compound, case, theory, remark, result
(101) surface of α-cristobalite SiO₂ with a single-silanol density of 4.9 nm⁻², "N atom (in Cl2H3HfN2; bonded to 2 H, N and Hf) of the adsorbed product of the step O-HfCl3* + N2H4 → O-HfCl2(NHNH2)* + HCl (earlier: HfCl4 binds at O-H and loses Cl as HCl), coverage 0.61 per nm²", r²SCAN+rVV10, the product may have lower forms, d(N–H) 1.01 Å; nitrogen–nitrogen bond length 1.44 Å; d(N–Hf) 2.28 Å; z coordinate relative to the highest non-hydrogen atom of the slab without adsorbate 2.3 Å
SiGe (F-43m) with Bi on 0.926% of the Si sites (2.2×10²⁰ cm⁻³), "ordered alloy, periodic array of neutral dopants, at the undoped r2SCAN lattice, no spin-orbit coupling", TASK on r²SCAN geometries, not checked against measurements, doping-induced shift of the lowest level of the split conduction band edge -0.058 eV; fraction of conduction-band-edge spectral weight in the lowest of the split levels 45 %; shift of the second-lowest split CBM level upon doping -0.017 eV; fraction of conduction-band-edge spectral weight in the second lowest of the split levels 49 %
a Si dangling bond (backed by three O) near the interface of SiO2 on Si(001) (model 2), "2.6 Å into the amorphous SiO2 from interface 1, total charge 0, reaction: Si• + H2 → Si-H + H", r2SCAN, one path at one site in one model; the same calculation in HSE06 missed its lab check, energy at the top of the minimum-energy path relative to the unreacted neutral dangling bond and isolated H₂ 0.65 eV; energy of the separated products relative to the separated reactants 0.41 eV
wurtzite GaN with Mg on 25% of the cation sites and Ta on 12.5% of the cation sites, "stress-free, one quasi-random Ga30Mg12Ta6N48 cell, uniform polarization reversal through the layered hexagonal structure", PBEsol, not checked against measurements, activation barrier for ferroelectric switching 195.4 meV per formula unit; energy difference between the reversed and initial states at fixed dopant positions 1.4 meV per formula unit; half of the polarisation reversal 2P_s along the c-axis 125.1 μC/cm²